{"formula": "ScInN2", "sg": "R-3m, #166", "xc": "PBE", "elastic stiffness c13 [GPa]": 90.71, "elastic stiffness c33 [GPa]": 341.6, "elastic stiffness c44 [GPa]": 77.23, "ν (Hill average)": 0.265, "aggregate compressional wave velocity VP [km s⁻¹]": 7.047, "transverse elastic wave velocity in the polycrystal [km s⁻¹]": 3.986}
{"formula": "ScInO3", "sg": "R-3", "xc": "r2SCAN+rVV10", "elastic stiffness c13 [GPa]": 123.5, "elastic stiffness c33 [GPa]": 248.6, "elastic stiffness c44 [GPa]": 78.83, "ν (Hill average)": 0.317, "aggregate compressional wave velocity VP [km s⁻¹]": 7.149, "transverse elastic wave velocity in the polycrystal [km s⁻¹]": 3.700}
{"formula": "Ge3Si3N8", "sg": "P31c", "xc": "PBEsol", "elastic stiffness c13 [GPa]": 115.1, "elastic stiffness c33 [GPa]": 385.6, "elastic stiffness c44 [GPa]": 106.5, "ν (Hill average)": 0.268, "theoretical Vickers hardness (Hv, empirical model) [GPa]": 16.63}
{"formula": "Li2NbBiO6", "sg": "R-3, #148", "xc": "PBEsol", "elastic stiffness c13 [GPa]": 93.35, "elastic stiffness c33 [GPa]": 206.9, "elastic stiffness c44 [GPa]": 90.14, "ν (Hill average)": 0.248, "aggregate compressional wave velocity VP [km s⁻¹]": 6.149, "transverse elastic wave velocity in the polycrystal [km s⁻¹]": 3.558}
{"formula": "FeCo2Ni", "sg": "P4/mmm", "xc": "PBEsol", "elastic stiffness c13 [GPa]": 193.0, "elastic stiffness c33 [GPa]": 299.9, "elastic stiffness c44 [GPa]": 170.9, "max. atomic spin moment ms [Bohr magnetons]": 2.583, "ν (Hill average)": 0.300}
{"formula": "TaNbC2", "sg": "P4/mmm", "xc": "PBEsol", "elastic stiffness c13 [GPa]": 105.7, "elastic stiffness c33 [GPa]": 804.0, "elastic stiffness c44 [GPa]": 192.4}
{"formula": "ScAlO3", "sg": "R3c, #161", "xc": "PBE", "elastic stiffness c13 [GPa]": 90.18, "elastic stiffness c33 [GPa]": 250.1, "elastic stiffness c44 [GPa]": 95.58, "ν (Hill average)": 0.268, "aggregate compressional wave velocity VP [km s⁻¹]": 8.844, "transverse elastic wave velocity in the polycrystal [km s⁻¹]": 4.979, "measured": "ScAlO3 (perovskite, Pnma): longitudinal speed of sound 10.08 km/s (isotropic aggregate value), transverse speed of sound 5.72 km/s (isotropic aggregate)"}
{"formula": "SnSi5C6", "sg": "P3m1, #156", "xc": "PBEsol", "elastic stiffness c13 [GPa]": 61.40, "elastic stiffness c33 [GPa]": 497.1, "elastic stiffness c44 [GPa]": 128.7}
{"formula": "In2GaAlO6", "sg": "R-3, #148", "xc": "PBEsol", "elastic stiffness c13 [GPa]": 70.02, "elastic stiffness c33 [GPa]": 211.2, "elastic stiffness c44 [GPa]": 73.17, "ν (Hill average)": 0.268, "aggregate compressional wave velocity VP [km s⁻¹]": 6.415, "transverse elastic wave velocity in the polycrystal [km s⁻¹]": 3.609}
{"formula": "Cd2Zn3S3Se2", "sg": "R3m, #160", "xc": "PBEsol", "elastic stiffness c13 [GPa]": 43.90, "elastic stiffness c33 [GPa]": 118.5, "elastic stiffness c44 [GPa]": 19.36, "ν (Hill average)": 0.342, "aggregate compressional wave velocity VP [km s⁻¹]": 4.403, "transverse elastic wave velocity in the polycrystal [km s⁻¹]": 2.156}
{"formula": "Pt2GeSi", "sg": "P4mm, #99", "xc": "PBEsol", "elastic stiffness c13 [GPa]": 133.6, "elastic stiffness c33 [GPa]": 383.5, "elastic stiffness c44 [GPa]": 78.40, "ν (Hill average)": 0.331, "aggregate compressional wave velocity VP [km s⁻¹]": 4.511, "transverse elastic wave velocity in the polycrystal [km s⁻¹]": 2.270}
{"formula": "RbPb2AsBr2", "sg": "P-6m2, #187", "xc": "r2SCAN+rVV10", "elastic stiffness c13 [GPa]": 23.10, "elastic stiffness c33 [GPa]": 61.44, "elastic stiffness c44 [GPa]": 20.82, "ν (Hill average)": 0.310, "aggregate compressional wave velocity VP [km s⁻¹]": 2.850, "transverse elastic wave velocity in the polycrystal [km s⁻¹]": 1.494}